First-principles data

formula  case  functional  remark  result
reaction Ir(CH2CHCH2)3(g) → Ir(s) + 3 CH2CCH2(g) + 3/2 H2(g)  -  rev-vdW-DF2  this method missed its lab check, putting depositions too far uphill  electronic reaction energy 3.36 eV; reaction free energy with each gas at 1 bar (200 °C) 0.15 eV; reaction free energy with each gas at 1 bar (300 °C) -0.41 eV; reaction free energy with each gas at 1 bar (400 °C) -0.97 eV
atomic H adsorbed on Si-terminated tetragonal WSi2(112) precovered with 9.6 N per nm²  1.24 nm² cell  rev-vdW-DF2  the surface itself rearranges; the layer has a lower arrangement that the search missed; may include a further rebuilding of the surface  net Bader charge on the adsorbate -0.64 e; work function change on adsorption -0.02 eV; highest harmonic wavenumber of the adsorbate 2168 cm-1
step Ru(p-cymene)(C6H8)* → Ru(cyclo-C(CH(CH2)(CH3))CHCHC(CH3)CHCH)(C6H8)* + H* on Ru(10-15) + 5.9 NH/nm²  1.69 nm² cell, chd: 1,3-cyclohexadiene, cymene: p-cymene  RPBE//rev-vdW-DF2  the layer rearranges into a higher form than its reference, and a lower one may exist; an adsorbate's ring lies on the surface, and has nearly left its metal; an adsorbed state may be short-lived; the search may have missed a lower arrangement of the layer; a lower path, on which other bonds change too, may exist; the reactant is unbound in this method, so this means little  activation barrier from the adsorbed reactant 1.19 eV
[CrO3(H3PO4)] in aqueous solution  tetrahedral, singlet, ligand bound by 1 phosphoryl O, protonated at phosphoryl O ×3; ligand, in any protonation state: phosphate  B3LYP-D4/C-PCM with no outer waters  -  O-H bond length of the most positive H 0.977 Å; zero-point energy 156.4 kJ/mol; coordination number of Cr 4
clean Cu2O(111) surface  surface Cu atom (bonded to 2 O; 0.6 Å below the adsorbate-free surface's top heavy atom) beside reacted 1,3-dimethylimidazol-2-ylidene (turned into C5H8N2O (with O from the slab, with no bond to the surface)), coverage 0.81 per nm²  PBEsol ΔSCF on r2SCAN+rVV10 geometries  its lab check passed, but had no case like this; another termination may be more stable; the surface is metastable, as it has a lower form; includes a rearrangement of the slab; its calibration, in a metal, may not carry over; other products may be lower; less sure for a transition metal in a compound  core-level Cu 2p3/2 binding energy (from the vacuum level of the adsorbate-free surface, calibrated to one measured line) 937.57 eV
Si(100)-(2×1):H,OH with one of each on every dimer and all OH along the same edge of the row  C atom (in C6H19AlN3; bonded to 3 H and N; C-N 1.45 Å; one of 4 alike) of reacted Al(NMe2)3 (turned into C6H19AlN3 (with H from the slab, on O)), coverage 0.85 per nm²  PBEsol ΔSCF on r2SCAN+rVV10 geometries  its lab check passed, but had no case like this; the surface is metastable, as it has a lower form; other products may be lower  core-level C 1s binding energy (from the vacuum level of the adsorbate-free surface, calibrated to one measured line) 290.19 eV
bare Pt(111) substrate  ordered monolayer of the amine C18H39N (R-NH2 → RNH2*, R = octadecyl), 5 molecules per nm², 1 per cell  optB88-vdW on rev-vdW-DF2 geometries  not checked against measurements; noisy by about 0.05 eV  work function of the uncoated surface 5.99 eV
Ge(111) with a single hydrogen atom chemisorbed on each first-layer germanium atom  etch step (*Ge)GeH3 + HF(g) → *GeH + GeH3F(g) (HF breaking the last Ge-Ge back bond), 1.25 nm² cell  RPBE//r2SCAN+rVV10  not checked against measurements  adsorption energy before reaction (negative if bound) 0.00 eV; reaction energy (from the separated reactants to the separated products) -0.08 eV; reaction energy (from the separated reactants to the adsorbed products, before desorption) 0.06 eV; desorption energy of the gaseous product -0.14 eV